First-principles data

compound; space group; system; method; remark; result
tetragonal TiS2; I41/amd; point defect Te_{Ti}, 1/8 substitution; AM05; doubtful: it includes the strain energy of another functional's geometry; substitution energy 4.38 eV
monoclinic Au8Zn2Sn; C2/m; -; HSE; doubtful: it includes the strain energy of another functional's geometry; formation energy -0.12 eV per atom
monoclinic Ba2Cu2SSe2; C2/m; point defect Ni_{Cu}, 1/8 substitution; r²SCAN; -; substitution energy 0.55 eV
RhPt2Cu4Ni; I4/mmm; -; r²SCAN; -; formation energy -0.02 eV per atom
Fe2Co3Pd3; P3m1; (11-20) surface, 4.0 Å film; GGA-PBEsol; -; work function 4.60 eV
tetragonal Sr2Cu3Ga4Ge; P-4m2; point defect Al_{Ge}, 1/4 substitution; BEEF-vdW; doubtful: it includes the strain energy of another functional's geometry; substitution energy -0.16 eV
monoclinic AuAsTe; C2/m; -; r²SCAN; -; "lattice constant a 11.79 Å; lattice constant b 3.861 Å; lattice constant c 6.986 Å; density 8.604 g/cm³; mean distance to the nearest neighbour 2.554 Å; β of the conventional cell 104.1 °"
trigonal Th2N2Se (11-20) surface; P-3m1; 4.0 Å thick film; r²SCAN+SOC; -; electron affinity 2.45 eV
bixbyite In2O3; Ia-3; Ag substituting for In (site 1 of 2), 1 in 16; MACE-MPA-0 (machine-learned potential); -; substitution energy 4.39 eV
trigonal TiTa5Al2C4; P-3m1; -; LDA; -; density of states within about 0.4 eV of the Fermi level 0.253 states/eV per atom
Sr2CaMoN4; Pmn21; neutral Sr vacancy, 32-atom cell; GGA-PBEsol; -; "theoretical widest gap near the Fermi level 2.261 eV; theoretical gap between filled and empty levels 0.000 eV"
LuVO4; C2/c; Ru substituting for Lu, 1 in 4; TM; -; "net spin moment of the cell 1 μB; largest spin moment on one atom 0.798 μB"
Cu3AsS4; P-43m; neutral As-on-S antisite, 32-atom cell, from the pure elements; GGA-PBEsol; -; formation energy 1.05 eV
tetragonal TaPd9Zn2; P4/mmm; neutral point defect Pd_{Ta}, cell size N_atoms = 48; r²SCAN; -; "mean outward shift of the defect site's first shell of neighbours 0.033 Å; largest shift of a host atom 0.041 Å"
Y2PdGa; Fm-3m; -; GGA-PBEsol; -; volume 21.5 Å³ per atom
tetragonal Hf2TiCrN4; I-4m2; -; GGA-PBEsol; -; magnetic moment 0.29 μB per atom
tetragonal YScPd2 (1 1 0) surface; P4/mmm; 7.1 Å thick film; MS-PBEl; -; work function 3.26 eV
Cs3K3H4F2; C2; -; HSE; -; "mean distance from K to its 6 nearest neighbours 2.894 Å; mean distance from Cs to its 6 nearest neighbours 3.071 Å"
braggite (PdPt3S4); -; -; PBEsol+DMFT; -; "largest lasting moment of a d shell in the paramagnet 0.000 μB; largest instantaneous moment of a d shell 0.821 μB"
rhombohedral SrRhZnIn (11-20) surface; R3m; 8.8 Å thick film; HSEsol; -; theoretical band gap 0.00 eV
orthorhombic FePtMn2Ni4; Amm2; -; PET-OMat-S (machine-learned potential); -; volume 12.1 Å³ per atom
tetragonal HfAg3 (1 0 0) surface; P4/nmm; 9.6 Å thick film; r²SCAN+rVV10+SOC; -; density of states within about 0.2 eV of the Fermi level 0.424 states/eV per atom
hexagonal LaZnSi; P63/mmc; point defect Ge_{Si}, 1/12 substitution; r²SCAN; -; substitution energy -0.23 eV
cubic NaAg3ZrS4; P-43m; -; Hartree-Fock; -; volume 32.0 Å³ per atom